Computed values

## SrTaNO2 (Pmc21), +2% uniaxial strain parallel to [010]
WC results
CBM effective mass: 0.76 m_0

## chalcopyrite CdSiAs2 (I-42d), (100)-plane biaxial strain: -1.5%
vdW-DF2 results
CBM effective mass: 0.05 m_0

## C10H5ClO3 (P-1), at 6 GPa
HSE06+D3(BJ) results
CBM effective mass: 2.29 m_0

## C6H4S4 (P-1), at 4.5 GPa
HSE06+D3 results
remark: doubtful
CBM effective mass: 1.73 m_0

## perovskite YGaO3
r2SCAN meta-GGA results
CBM effective mass: 0.47 m_0

## Ti4Te3SeH4I4 (R3m)
rVV10 results
CBM effective mass: 0.96 m_0

## K2TeBr6 (I4/m)
HSE06 hybrid DFT results
CBM effective mass: 0.65 m_0

## PdSe5SF2 (P1)
rev-vdW-DF2 results
CBM effective mass: 0.78 m_0

## CSe2 (P42/mnm)
LAK results
remark: doubtful
CBM effective mass: 0.99 m_0

## AgH2OCl (Pmma), -2% biaxial strain in the (001) plane
DFT-LDA results
CBM effective mass: 0.35 m_0

## NiAg2Mn2O6 (R3), at 2 GPa
DFT (PBEsol) results
CBM effective mass: 1.30 m_0

## CuGa3As2Se2 (P-4m2)
TM results
remark: doubtful: the gap is so narrow that the bands may be inverted
CBM effective mass: 0.04 m_0

## C8H16N2O8S2 (P-1), -1% uniaxial strain parallel to [001]
HISS results
remark: doubtful
CBM effective mass: 3.64 m_0

## AuGa3As2Se2 (P-4m2)
HSE06 hybrid DFT results
CBM effective mass: 0.04 m_0

## RbNa2Tl3I6 (C2/m)
HSE06 hybrid DFT results
CBM effective mass: 0.39 m_0

## MgCd5Se6 (C222)
DFT (PBEsol) results
CBM effective mass: 0.08 m_0

## Sr3Ga3Si2SbO14 (P321)
r2SCAN meta-GGA results
CBM effective mass: 0.44 m_0

## SrLa2SnO6 (R3), (0001)-plane biaxial strain: +1%
r2SCAN meta-GGA results
CBM effective mass: 0.56 m_0

## Ruddlesden-Popper Sr2SnO4 (I4/mmm), at 1.5 gigapascals
HSE06 hybrid DFT results
CBM effective mass: 0.35 m_0

## Pb2Mg2SSe3 (P4mm), at 4.5 GPa
mTASK results
CBM effective mass: 0.31 m_0

## C2H7N3Se2 (P-1)
DFT-LDA results
CBM effective mass: 1.43 m_0

## GaB3N4 (Imm2), at 4 gigapascals
DFT-LDA results
CBM effective mass: 0.42 m_0

## SnCdSeTe (P63mc)
AK13 results
CBM effective mass: 0.21 m_0

## BaLa2Nb2O9 (I4/mmm), -0.5% uniaxial strain along [100]
DFT (PBEsol) results
CBM effective mass: 0.41 m_0

## MgMnO2 (P21/m)
DFT (PBEsol) results
remark: doubtful
CBM effective mass: 1.81 m_0

## C18H4F4N4S4 (P-1)
r2SCAN+D3(BJ) results
remark: doubtful
CBM effective mass: 2.43 m_0

## RbCuC2 (P42/mmc)
DFT (PBEsol) results
CBM effective mass: 0.42 m_0

## C5H10N2Te2 (C2/c), at 2 gigapascals
r2SCAN+D4 results
remark: doubtful: the cell isn't fully relaxed
CBM effective mass: 1.44 m_0

## C16H12N2O8PtS4 (P-1), at 2 gigapascals
HISS+SOC results
CBM effective mass: 1.09 m_0

## Ag3NO3Se (R3c), +1.5% strain along the [1-100] axis, no transverse cell relaxation
DFT (PBEsol) results
CBM effective mass: 0.53 m_0

## C5H3BrN2Se2 (P1), at 4 gigapascals
HSE06+D3 results
CBM effective mass: 0.90 m_0

## HfZrSi2O8 (Cm), in the HfZrTi2O8 lattice
r2SCAN meta-GGA results
CBM effective mass: 1.88 m_0